First-principles data

Compound	System	Method	Remark	Si 2p3/2 BE (vs. E_vac of the adsorbate-free surface, one-point calibration to experiment) [eV]	ΔBE(Si 2p3/2) vs. the substrate peak [eV]
Si0.5Ge0.5(100) slab with one Si-bound OH and one Ge-bound H per dimer, alternating between the two sides of the row	surface Si atom (bonded to O and 2 Ge, and to 2 O of the adsorbate; 0.8 Å below the adsorbate-free surface's top heavy atom) beside intact adsorbed RuO4, coverage 0.82 per nm²	PBEsol ΔSCF on r2SCAN+rVV10 geometries	its lab check passed, but had no case like this; one random arrangement of the alloy; at best metastable, as a reacted form is lower; a bond of the surface opens	105.34	1.58